DFT results

Q: What does HSE06, as a correction to r2SCAN+rVV10 give for the (110) face of K2Se3Sn (P-1, #2) (remark: about 0.4 eV more on a face of like energy)?
A: The HSE06 ionisation potential (IP) for the lowest-energy facet is 5.18 eV and the E_vac − E_C (HSE06) is 2.51 eV.

Task: estimate the r2SCAN+rVV10 result for Ba3P14 (P21/c).
Answer: magnetic moment 0.0 μB/atom

Q: What does r2SCAN give for the (10-13) face of LaLi3Pd2 (P6/mmm, #191)?
A: The surface energy γ is 0.9 J/m^2.

Task: estimate the HSE06 result for Ba2Ti3O8 (C2/m).
Answer: computed direct band gap 4.37 eV and computed E_g^SOC 4.32 eV

Q: What does r2SCAN give for Mn4Fe3Al (R-3m)?
A: The formation energy is 0.0 eV per atom.

Task: estimate the the study of doping limits (r2SCAN, against HSE06's band edges) result for ordered Ge0.75Si0.25 (P-4m2, #115).
Answer: CBM energy minus n-type Fermi-level pinning energy -0.54 eV, p-type pinning energy relative to the VBM -1.62 eV and lower of the two doping limits, each measured into the gap from its band edge -1.62 eV

Q: What does r2SCAN+U give for PbMn15O4F24 (Cm)?
A: The average volume per atom is 12 Å³ per atom.

Task: estimate the r2SCAN result for K3AsS3 (P213).
Answer: average volume per atom 30 Å³ per atom

Task: estimate the r2SCAN result for the (100) face of Ca2Ge3HNaO9 (P-1, #2).
Answer: VBM depth below vacuum 7.5 eV

Task: estimate the r2SCAN+U result for Ca4MnO5 (I4/m).
Answer: ρ 3.72 g/cm^3 and energy relative to the most stable decomposition products 16 meV/atom

Q: What does r2SCAN+U give for Ca12Fe8O48Si4SnZr7 (P-1, #2)?
A: The bulk modulus B is 128 GPa.

Q: What does r2SCAN give for AuSi3Sr (I4mm, #107)?
A: The ρ is 6.31 g/cm^3, the energy relative to the most stable decomposition products is 77 meV/atom, the cohesive energy is 4.22 eV per atom and the DOS at E_F is 0.24 per eV per atom.